Task: estimate the PBEsol result for substitutional Br on the S site (Br_S) (next to 1 Ag, 1 In and 2 Sb) in AgInSbS₄ (Imma, no. 74) (sublattice concentration 1/16).
Answer: DOS near EF (about ±0.4 eV) 0.301 states/eV per atom

Task: estimate the PBEsol result for a (100) slab of InP (t ≈ 14 Å, outermost P atoms replaced with Sb).
Answer: calculated energy band gap 0.19 eV

Q: What does HSE06 give for the (100) facet of In₂GaAs₃ (Cmc2₁, no. 36) (4.1 Å slab)?
A: The calculated lowest direct bandgap is 2.746 eV.

Task: estimate the LDA result for the (110) surface of ScAg8Zn2 (C2/m) (7.9 Å film).
Answer: DOS near EF (about ±0.2 eV) 0.473 states/eV per atom

Task: estimate the PBEsol result for the (100) facet of La₃Ir (Pnma, no. 62) (3.7 Å slab).
Answer: γ_surf 1.12 J m⁻²

Q: What does r2SCAN give for Sc₅SnTe₅ (C2/m, no. 12)?
A: The separation of the closest pair of atoms is 2.879 angstrom.

Task: estimate the r2SCAN result for CrCo3 (Pm-3m) (remark: doubtful).
Answer: atomic volume 10.8 Å³/atom

Task: estimate the HSE06 result for substitutional La on the Ba site (La_Ba) (17-fold site) in Ba₃Ag₈Ga₃ (P1̄, no. 2) (sublattice concentration 1/6).
Answer: substitution energy -0.74 eV

Q: What does mTASK give for substitutional Te on the S site (Te_S) (next to 2 Hf and 1 Zr) in a sheet of Hf₃ZrS₈ (sublattice concentration 1/24)?
A: The VBM depth below vacuum is 6.56 eV.

Q: What does PBEsol give for a neutral Pt vacancy defect (Vac_Pt) in Pt₂CuAl (I4/mmm, no. 139) (32-atom supercell, elemental reference states)?
A: The ΔEf is 2.02 eV.

Q: What does r2SCAN give for substitutional Ir on the Rh site (Ir_Rh) in Sr₂Rh₂Ga₃ (C2/m, no. 12) (sublattice concentration 1/8) (remark: doubtful: the cells may differ in a second way, such as a distortion that only some of them made, so their differences needn't come from the stated change)?
A: The substitution energy is 0.11 eV.

Q: What does HSE06+D3 give for an atomically thin sheet of HfSHBr (R3m, no. 160) (2-layer)?
A: The calculated energy band gap is 1.72 eV.

Q: What does r²SCAN+D3(BJ) give for substitutional Ga on the vanadium site (Ga_V) in wolframite-type InVO₄ (P2/c, no. 13) (sublattice concentration 1/4)?
A: The cell spin magnetic moment is 2 μ_B and the largest atomic spin magnetic moment is 0.737 μ_B.

Task: estimate the r2SCAN result for substitutional Cs on the Ba site (Cs_Ba) in BaSn₂Ge₂ (I4/mmm, no. 139) (sublattice concentration 1/5).
Answer: substitution energy 1.20 eV

Task: estimate the LDA result for the (100) surface of Si2CSn (Fmm2) (5.5 Å film).
Answer: VBM depth below vacuum 5.01 eV

Q: What does MACE-MPA-0 (machine-learned potential) give for Ca3Mg4La (P4/mmm)?
A: The E_f is -0.09 eV per atom.